First-principles data

DFT-r2SCAN run on Cu₂Sn₂Y (P2₁/m) finished: permittivity at 633 nm (ε1) = -0.62, permittivity at 633 nm (ε2) = 22
DFT-r2SCAN run on Ti₂WZn (Fm3̄m) finished: mean Bader basin volume (Ti) = 10.6 Å³, mean Bader basin volume (W) = 24.8 Å³, mean Bader basin volume (Zn) = 16.3 Å³
DFT-r2SCAN run on Co₄TiZn (F4̄3m) finished: states at the Fermi level = 1.07 per eV per atom
DFT-r2SCAN run on La3RuGa (Pnma) finished: field gradient Vzz (Ru) = -14.0 ×10²¹ V/m², field gradient's asymmetry (Ru) = 1, quadrupole coupling size (Ru) = 156 MHz, highest NQR line (Ru) = 41.2 MHz, field gradient Vzz (Ga) = 2.31 ×10²¹ V/m², field gradient's asymmetry (Ga) = 0.58
r2SCAN+rVV10 run on Br₆KSn₂Tl (R3) finished: formation energy = -1.06 eV per atom
r2SCAN+rVV10 run on Ge₂S₂Te (Cc) finished: mean Bader charge (Ge) = 0.84 e, mean Bader charge (Te) = -0.16 e, mean Bader charge (S) = -0.76 e
DFT-r2SCAN run on Y3In2Al (P4/mmm) finished: elastic constant (C11) = 76.9 GPa, elastic constant (C12) = 55.7 GPa, elastic constant (C13) = 58.2 GPa, elastic constant (C33) = 74.3 GPa, elastic constant (C44) = 55.3 GPa, elastic constant (C66) = 54.8 GPa
r2SCAN+rVV10 run on BiCl₅Hg₄S₂ (P2₁) finished: elastic constant (C11) = 37.5 GPa, elastic constant (C12) = 19.9 GPa, elastic constant (C13) = 16.1 GPa, elastic constant (C22) = 40.4 GPa, elastic constant (C23) = 19.4 GPa, elastic constant (C33) = 33.8 GPa